formula; system; theory; remark; result
bare Rh(111); Se atom (bonded to 3 Rh of the surface) of reacted H2Se (split into Se (on Rh) and 2 × H (on Rh)), coverage 1.01 per nm²; r²SCAN ΔSCF on r²SCAN+rVV10 geometries; "not checked against measurements; other products may be lower"; "Se 3d5/2 BE shift from Se with 2 bonded H neighbors in H2Se vapor (WF of the adsorbate-free surface added) -3.31 eV; initial-state Se 3d5/2 CLS vs Se bonded to 2 H in H2Se(g), after adding Φ of the adsorbate-free surface 1.14 eV; final-state (FS) term of the Se 3d5/2 CLS (ref. Se bound to 2 H in H2Se gas, adsorbate-free surface WF added) -4.45 eV"
bare NiSi(010), in the setting Pnma, whose b is the shortest axis; Se atom (bonded to 2 H, and to Ni of the surface) of intact adsorbed H2Se, coverage 0.89 per nm²; RPBE ΔSCF on r²SCAN+rVV10 geometries; "not checked against measurements; the thin slab distorts; the surface is metastable, as it has a lower form; at best metastable, as a reacted form is lower"; Se 3d5/2 BE shift from Se with 2 bonded H neighbors in H2Se vapor (WF of the adsorbate-free surface added) -1.94 eV